Computed values

NaZnAs (P4/nmm), biaxial ε∥ = +0.75%, (001) plane by DFT-r2SCAN -> E_strained − E_unstrained 0.613 meV/atom, mean in-plane stress (negative in compression) 0.769 GPa
WAl₅ (P6₃22), +1.6% [0001] uniaxial strain by PET-MAD-S 1.6 (machine-learned potential) -> E_strained − E_unstrained 2.751 meV/atom, uniaxial tensile stress (negative in compression) 3.789 GPa
VGe3 (Pm-3n), +2.4% uniaxial strain along [111], other dimensions held by MACE-MPA-0 (machine-learned potential) -> E_strained − E_unstrained 3.828 meV/atom, uniaxial tensile stress (negative in compression) 3.336 GPa
Se (P3₁21), -1% [112̄0] uniaxial strain by DFT (LDA) -> E_strained − E_unstrained 0.299 meV/atom, uniaxial tensile stress (negative in compression) -0.353 GPa
Ti₂CuZnSi₄ (P4̄m2), biaxial ε∥ = +3.6%, (110) plane by PET-OMAD-S (machine-learned potential) -> E_strained − E_unstrained 26.80 meV/atom, mean in-plane stress (negative in compression) 8.195 GPa
ZrSi₅N₈ (Pm), biaxial ε∥ = -1.5%, (010) plane by PET-OMAD-S (machine-learned potential) -> E_strained − E_unstrained 6.948 meV/atom, mean in-plane stress (negative in compression) -6.583 GPa
ZrSnS₂Se₂ (Pm), +3.6% biaxial strain in (100), no Poisson relaxation by DFT (LDA) -> E_strained − E_unstrained 23.59 meV/atom, mean in-plane stress (negative in compression) 3.709 GPa
Cu2PbO2 (C2/c), +1.12% shear strain between [001] and [010] by PW91 -> E_strained − E_unstrained 0.069 meV/atom, σ_shear 0.129 GPa